Calculations on loss of one H atom from adsorbed SiH$_2$Cl$_2$ to the surface, forming SiHCl$_2$* and H*, on Si-terminated TiSi$_2$ (C54) (111) with optB88-vdW//rev-vdW-DF2 (remark: the same calculation in rev-vdW-DF2 missed its lab check; no saddle, as the path falls straight to the products; the top lies below the separated reactants or products) yield an activation energy along the proposed path, from the adsorbed reactant of -0.08 eV and a barrier along the proposed path, relative to the gas-phase reactant of -0.50 eV.
Calculations on the F-transfer step from adsorbed IrF$_2$ to the Ir(211) surface, IrF$_2$* → IrF* + F* with r2SCAN+rVV10//rev-vdW-DF2 (remark: the same calculation in rev-vdW-DF2 missed its lab check; no saddle was found on the path) yield an activation energy along the proposed path, from the adsorbed reactant of 0.19 eV.
With r2SCAN+rVV10//rev-vdW-DF2, we obtain for the F-transfer step from adsorbed MoOF$_3$ to the Mo(111) surface, MoOF$_3$* → MoOF$_2$* + F* (remark: the same calculation in rev-vdW-DF2 missed its lab check; no saddle was found on the path; the top lies below the separated reactants or products) an activation energy along the proposed path, from the adsorbed reactant of -0.01 eV.
Calculations on Ru(CH$_3$C(CH$_2$)CHC(CH$_2$)CH$_2$)* → Ru* + CH$_3$C(CH$_2$)CHC(CH$_2$)CH$_2$* on Ru(10$\bar{1}$5) with RPBE//rev-vdW-DF2 (remark: an earlier saddle may be higher; no saddle, and the path may rise further) yield an activation energy along the proposed path, from the adsorbed reactant of 0.72 eV.
Calculations on Br atom transfer from adsorbed MoOBr$_2$ to the Si-terminated (112) surface of tetragonal MoSi$_2$, leaving MoOBr* with RPBE//rev-vdW-DF2 (remark: no saddle, as the path falls straight to the products; the top lies below the separated reactants or products) yield an activation energy along the proposed path, from the adsorbed reactant of -0.23 eV.
With rev-vdW-DF2, we obtain for I transfer from adsorbed Al(CH$_3$CH(CH$_2$)CH$_3$)3I to the Al-terminated Al$_3$Ti(110) surface to leave adsorbed Al(CH$_3$CH(CH$_2$)CH$_3$)3 (remark: this method missed its lab check; no saddle was found on the path) an activation energy along the proposed path, from the adsorbed reactant of 0.24 eV.
With optB88-vdW//rev-vdW-DF2, we obtain for the reaction Ni(tmeda)Cl* → Ni(tmeda)* + Cl* on Al/Ni-terminated NiAl(110) (tmeda: tetramethylethylenediamine) (remark: the same calculation in rev-vdW-DF2 missed its lab check; no saddle, as the path falls straight to the products) an activation energy along the proposed path, from the adsorbed reactant of 0.17 eV.
Calculations on the reaction Co(cyclo[C(CHCH3)CHCHCHCH])(EtCp)* → Co(EtCp)* + cyclo[C(CHCH3)CHCHCHCH]* on Al/Co-terminated CoAl(110) with rev-vdW-DF2 (remark: this method missed its lab check; no saddle, as the path falls straight to the products) yield an activation energy along the proposed path, from the adsorbed reactant of 0.06 eV.
With rev-vdW-DF2, we obtain for the F-transfer step from adsorbed RhF$_2$ to the Rh(111) surface, RhF$_2$* → RhF* + F* (remark: this method missed its lab check; no saddle, as the path falls straight to the products) an activation energy along the proposed path, from the adsorbed reactant of 0.40 eV.
Calculations on the splitting of Al(C$_2$H$_5$)$_2$Cl* into Al(C$_2$H$_5$)Cl* and C$_2$H$_5$* on the Al$_3$Ta(110) surface with aluminum as the outermost layer with RPBE//rev-vdW-DF2 (remark: no saddle was found on the path) yield an activation energy along the proposed path, from the adsorbed reactant of 0.04 eV and a barrier along the proposed path, relative to the gas-phase reactant of -0.48 eV.
With optB88-vdW//rev-vdW-DF2, we obtain for the elementary step Ni(CO)$_2$* → Ni(CO)* + CO* on NiSi(111) with mixed Ni/Si termination (remark: the same calculation in rev-vdW-DF2 missed its lab check; no saddle was found on the path) an activation energy along the proposed path, from the adsorbed reactant of 0.18 eV.
With rev-vdW-DF2, we obtain for the reaction Cu(cyclo[CH2CH2CHCHCH2CHCHCH])(hfac)* → Cu(hfac)* + cyclo[CH2CH2CHCHCH2CHCHCH]* on Cu(111) (hfac: hexafluoroacetylacetonate) (remark: this method missed its lab check; no saddle, as the path falls straight to the products; the top lies below the separated reactants or products) an activation energy along the proposed path, from the adsorbed reactant of 0.03 eV.
With r2SCAN+rVV10//rev-vdW-DF2, we obtain for Br atom transfer from adsorbed SiHBr$_2$ to the Si-terminated (112) surface of tetragonal WSi$_2$, leaving SiHBr* (remark: the same calculation in rev-vdW-DF2 missed its lab check; no saddle, as the path falls straight to the products; the top lies below the separated reactants or products) an activation energy along the proposed path, from the adsorbed reactant of -0.06 eV.
With optB88-vdW//rev-vdW-DF2, we obtain for the decomposition SiCl₂CH₂CHCH₂* → SiClCH₂CHCH₂* + Cl* over Si-terminated IrSi(011), indexed with b < a < c (remark: the same calculation in rev-vdW-DF2 missed its lab check; no saddle was found on the path) an activation energy along the proposed path, from the adsorbed reactant of 0.11 eV.
With optB88-vdW//rev-vdW-DF2, we obtain for Al(CH$_3$)$_2$Cl* → Al(CH$_3$)$_2$* + Cl* on Al/Sc-terminated Al$_3$Sc(111) (remark: the same calculation in rev-vdW-DF2 missed its lab check; no saddle, as the path falls straight to the products) an activation energy along the proposed path, from the adsorbed reactant of 0.13 eV and a barrier along the proposed path, relative to the gas-phase reactant of -1.35 eV.
With rev-vdW-DF2, we obtain for the reaction Mo((CH3)3CNH)N* → MoN* + (CH3)3CNH* on Mo/N-terminated β-Mo2N(001) (remark: this method missed its lab check; no saddle, as the path falls straight to the products) an activation energy along the proposed path, from the adsorbed reactant of 0.89 eV.
With rev-vdW-DF2, we obtain for the Zn(C$_2$H$_5$)F* fragmentation step giving ZnF* + C$_2$H$_5$* on an W(110) slab (remark: this method missed its lab check; an adsorbate has partly split; no saddle, as the path falls straight to the products; further bonds break past the saddle; the top lies below the separated reactants or products) an activation energy along the proposed path, from the adsorbed reactant of -0.06 eV.
With rev-vdW-DF2, we obtain for the reaction Al(iPr-amd)* → Al* + iPr-amd* on Al-terminated θ-CuAl2(001) (iPr-amd: N,N'-diisopropylacetamidinate) (remark: this method missed its lab check; no saddle, as the path falls straight to the products) an activation energy along the proposed path, from the adsorbed reactant of 0.38 eV.
With RPBE//rev-vdW-DF2, we obtain for the reaction Ti(N(CH3)2)3(Cp)* → Ti(N(CH3)2)3* + (Cp)* on Al-terminated γ-TiAl(110) (remark: no saddle, and the path may rise further; the reactant is unbound in this method, so this means little) an activation energy along the proposed path, from the adsorbed reactant of 0.90 eV.
Calculations on the reaction SiH2N(C(CH3)(NCH3))(CH3)* → SiHN(C(CH3)(NCH3))(CH3)* + H* on Sc/Si-terminated ScSi(010) (axes c < a < b) with optB88-vdW//rev-vdW-DF2 (remark: the same calculation in rev-vdW-DF2 missed its lab check; the program warned about an electronic state; no saddle, as the path falls straight to the products) yield an activation energy along the proposed path, from the adsorbed reactant of 0.50 eV.
With optB88-vdW//rev-vdW-DF2, we obtain for SiH$_2$I$_2$* → SiHI$_2$* + H* on the Si-terminated TaSi$_2$(10$\bar{1}$2) surface (remark: the same calculation in rev-vdW-DF2 missed its lab check; it probably has a faster way to split; no saddle was found on the path) an activation energy along the proposed path, from the adsorbed reactant of 0.16 eV and a barrier along the proposed path, relative to the gas-phase reactant of -0.99 eV.
With optB88-vdW//rev-vdW-DF2, we obtain for the I dissociation step SiI$_2$N(C(CH$_3$)(NCH(CH$_3$)$_2$))(CH(CH$_3$)$_2$)(ad) → SiIN(C(CH$_3$)(NCH(CH$_3$)$_2$))(CH(CH$_3$)$_2$)(ad) + I(ad) on the Co/Si-terminated CoSi(100) slab (remark: the same calculation in rev-vdW-DF2 missed its lab check; close to its periodic image, so may depend on the cell's size; no saddle, as the path falls straight to the products) an activation energy along the proposed path, from the adsorbed reactant of 0.15 eV.